{"compound": "Ge in place of one Si atom 6.1 Å below the Si-terminated CoSi2(111) surface", "method": "rev-vdW-DF2", "vertical position of Ge above the clean surface's outermost atoms [Å]": -6.08, "off-site displacement of Ge [Å]": 0.02, "r(Ge–nearest Co) [Å]": 2.34, "r(Ge–nearest Si) [Å]": 2.71, "net Bader charge of Ge [e]": 0.21, "Δr_max (host atoms) [Å]": 0.05}
{"compound": "Ge in place of one Si atom 4.4 Å below the Si-terminated tetragonal MoSi2(112) surface", "method": "rev-vdW-DF2", "vertical position of Ge above the clean surface's outermost atoms [Å]": -4.33, "off-site displacement of Ge [Å]": 0.03, "r(Ge–nearest Mo) [Å]": 2.62, "r(Ge–nearest Si) [Å]": 2.65, "net Bader charge of Ge [e]": -0.15, "Δr_max (host atoms) [Å]": 0.08}